DFT results

## alpha-quartz silica (P3₂21), Ir interstitial defect (Irᵢ), defect charge +2, electron spin 1/2, point symmetry ~C1
DD-PBE0 on HSE06 geometries results
net spin on all the Ir atoms: 0.87 electrons
net spin on all the O atoms: 0.12 electrons
net spin on all the Si atoms: 0.00 electrons